Computed values

## IrAl₃ (P6₃/mmc, #194), Na₃As-type, (112̄0)[11̄00] shear, other stress components relaxed
DFT-r2SCAN results
strain energy at 1.4% shear strain: 0.4 meV/atom
strain energy at 3.5% shear strain: 2.4 meV/atom
strain energy at 7% shear strain: 10.9 meV/atom
strain energy at 10.5% shear strain: 24.9 meV/atom
strain energy at 14% shear strain: 44.1 meV/atom
strain energy at 17.5% shear strain: 69.1 meV/atom

## SiC (F4̄3m, #216), under [221] uniaxial tensile stress
DFT-r2SCAN results
energy relative to the unstrained structure at 15% tensile strain: 283.7 meV/atom
energy relative to the unstrained structure at 17.5% tensile strain: 361.0 meV/atom
energy relative to the unstrained structure at 18.1% tensile strain: 380.1 meV/atom
energy relative to the unstrained structure at 18.8% tensile strain: 399.2 meV/atom
energy relative to the unstrained structure at 20% tensile strain: 435.9 meV/atom

## BeTe (F-43m), in tension along [110], other stresses relaxed
DFT-r2SCAN results
energy relative to the unstrained structure at 15% tensile strain: 121.0 meV/atom
energy relative to the unstrained structure at 17.5% tensile strain: 155.3 meV/atom
energy relative to the unstrained structure at 20% tensile strain: 191.3 meV/atom
energy relative to the unstrained structure at 22.5% tensile strain: 228.1 meV/atom
energy relative to the unstrained structure at 25% tensile strain: 265.2 meV/atom
energy relative to the unstrained structure at 27.5% tensile strain: 301.9 meV/atom

## HfC (Fm3̄m, #225), under [111] uniaxial tensile stress
DFT-r2SCAN results
remark: past the first instability in r2SCAN
energy relative to the unstrained structure at 17.5% tensile strain: 480.0 meV/atom
energy relative to the unstrained structure at 20% tensile strain: 608.9 meV/atom
energy relative to the unstrained structure at 22.5% tensile strain: 746.6 meV/atom
energy relative to the unstrained structure at 25% tensile strain: 891.0 meV/atom
energy relative to the unstrained structure at 27.5% tensile strain: 1040.7 meV/atom
energy relative to the unstrained structure at 30% tensile strain: 1194.0 meV/atom

## CdTe (F-43m), in compression along [100], other stresses relaxed
DFT-r2SCAN results
remark: past the first instability in r2SCAN
deformation energy (30% compressive strain): 150.7 meV/atom

## InP (F-43m), ordered alloy with Cd on 1 of 8 In sites, neutral In7CdP8 cell of symmetry F-43m, in tension along [111], other stresses relaxed
DFT-r2SCAN results
energy relative to the unstrained structure at 1% tensile strain: 0.7 meV/atom
energy relative to the unstrained structure at 2.5% tensile strain: 4.4 meV/atom
energy relative to the unstrained structure at 5% tensile strain: 17.6 meV/atom
energy relative to the unstrained structure at 7.5% tensile strain: 39.7 meV/atom
energy relative to the unstrained structure at 10% tensile strain: 70.4 meV/atom
energy relative to the unstrained structure at 12.5% tensile strain: 108.5 meV/atom

## NaCl (Fm-3m), in tension along [100], other stresses relaxed
DFT-r2SCAN results
energy relative to the unstrained structure at 9.4% tensile strain: 23.1 meV/atom
energy relative to the unstrained structure at 10% tensile strain: 25.5 meV/atom

## V (Im3̄m, #229), under [111] uniaxial tensile stress
DFT-r2SCAN results
remark: past the first instability in r2SCAN
energy relative to the unstrained structure at 27.5% tensile strain: 246.3 meV/atom
energy relative to the unstrained structure at 30% tensile strain: 297.8 meV/atom
energy relative to the unstrained structure at 32.5% tensile strain: 352.0 meV/atom
energy relative to the unstrained structure at 35% tensile strain: 408.3 meV/atom
energy relative to the unstrained structure at 37.5% tensile strain: 465.7 meV/atom
energy relative to the unstrained structure at 40% tensile strain: 523.0 meV/atom

## PtAl₂ (Fm3̄m, #225), fluorite lattice, stretched by the same strain in all directions in the (111) plane, thickness free to change
DFT-r2SCAN results
remark: past the first instability in r2SCAN
E_strain at 20% biaxial strain: 702.3 meV/atom
E_strain at 22% biaxial strain: 812.2 meV/atom

## TiAl (P4/mmm, #123), L1_0, uniaxial tensile stress along [100] with the remaining stress components relaxed to zero
DFT-r2SCAN results
remark: run without spin, though a magnetic state lies lower at the highest stress; past the first instability in r2SCAN
energy relative to the unstrained structure at 15% tensile strain: 137.0 meV/atom
energy relative to the unstrained structure at 17.5% tensile strain: 176.5 meV/atom

## NbN (Fm-3m), in uniaxial strain normal to (111), lateral lattice held
DFT-r2SCAN results
remark: in r2SCAN the structure is unstable, or nearly so, even before it's strained
energy relative to the unstrained structure at 36% tensile strain: 1105.5 meV/atom
energy relative to the unstrained structure at 39% tensile strain: 1262.9 meV/atom
energy relative to the unstrained structure at 42% tensile strain: 1425.5 meV/atom
energy relative to the unstrained structure at 45% tensile strain: 1591.9 meV/atom
energy relative to the unstrained structure at 48% tensile strain: 1761.1 meV/atom
energy relative to the unstrained structure at 51% tensile strain: 1932.0 meV/atom

## CdS (F-43m), in shear on (111) along [1-10], other stresses relaxed
DFT-r2SCAN results
strain energy at 1.4% shear strain: 0.2 meV/atom
strain energy at 3.5% shear strain: 1.1 meV/atom
strain energy at 7% shear strain: 4.5 meV/atom
strain energy at 10.5% shear strain: 10.0 meV/atom
strain energy at 14% shear strain: 17.4 meV/atom
strain energy at 17.5% shear strain: 26.5 meV/atom